Hf3 In1 Ti1(010) surface (space group Cmcm), 11.3 Å thick film; r²SCAN; density of states within about 0.2 eV of the Fermi level: 1.020 states/eV per atom
Al3 Cu1 Ge2 Mg3(101̄0) surface (space group P6̄2m), 5.8 Å thick film; r2SCAN+D3(BJ); density of states within about 0.2 eV of the Fermi level: 0.535 states/eV per atom
C49 zirconium disilicide(100) surface, 9.2 Å thick film; HSE12s; density of states within about 0.2 eV of the Fermi level: 0.451 states/eV per atom
Ni1 Si1 Ta1(112̄0) surface (space group R3̄m), 5.8 Å thick film; HSE12s; density of states within about 0.2 eV of the Fermi level: 0.508 states/eV per atom
Al4 Rh5 Zr1, (101)-oriented slab, around 9 Å in thickness, indices relative to the ordered structure's axes, outermost Al exchanged for Mg; HSE06; density of states within about 0.2 eV of the Fermi level: 0.288 states/eV per atom
AuIn2SnBi (space group P3m1), (11-20) surface, 9.0 Å film; PBEsol (remark: doubtful); density of states within about 0.2 eV of the Fermi level: 0.431 states/eV per atom
Au1 Bi6 Pd1(112̄0) surface (space group R3̄), 7.0 Å thick film; r2SCAN+SOC; density of states within about 0.2 eV of the Fermi level: 0.480 states/eV per atom
Cu1 Fe1 Pd3(010) surface (space group Cmcm), 8.9 Å thick film; PBEsol; density of states within about 0.2 eV of the Fermi level: 0.479 states/eV per atom; spin polarisation near the Fermi level: -29.47 %; largest spin moment on one atom: 3.285 μB
La2C2O, (010) film, about 9 Å thick (on the ordered crystal's own axes), with B for the outermost C; BLYP; density of states within about 0.2 eV of the Fermi level: 0.330 states/eV per atom
Mn2Rh3Sb (space group P-3m1), (10-10) surface, 15.0 Å film; r²SCAN; density of states within about 0.2 eV of the Fermi level: 0.382 states/eV per atom; spin polarisation near the Fermi level: 25.34 %; largest spin moment on one atom: 4.212 μB
Mg1 Ni5 P2 (space group Immm); r²SCAN; density of states within about 0.2 eV of the Fermi level: 0.572 states/eV per atom
Ag2 Ge1 Sr2 (space group C2/c); HSE06; density of states within about 0.2 eV of the Fermi level: 0.129 states/eV per atom